First-principles data

1. Al2S3 (aluminum sulfide) (#9): PBE average Al-site bond length (4 nearest neighbors) 2.284 Å
2. ordered AlP0.25As0.75 (#7): PBEsol average Al-site bond length (4 nearest neighbors) 2.437 Å
3. YScAl4N6 (Cm): r2SCAN average Al-site bond length (4 nearest neighbors) 1.893 Å
4. La2LuAlO6 (#8): PBE average Al-site bond length (4 nearest neighbors) 1.932 Å
5. ordered AlSe0.625S0.375 (#6): PBE+D3(BJ) average Al-site bond length (4 nearest neighbors) 2.441 Å
6. ordered In0.75Al0.25N (#6): r2SCAN average Al-site bond length (4 nearest neighbors) 1.942 Å
7. ordered In0.125Al0.875P0.625As0.375 (#8): PBE average Al-site bond length (4 nearest neighbors) 2.430 Å
8. InAl5P6 (#8): r2SCAN average Al-site bond length (4 nearest neighbors) 2.382 Å
9. ordered AlAs0.25Sb0.5P0.25 (#6): r2SCAN average Al-site bond length (4 nearest neighbors) 2.550 Å
10. ordered AlTe0.25Se0.25S0.5 (#6): PBEsol average Al-site bond length (4 nearest neighbors) 2.466 Å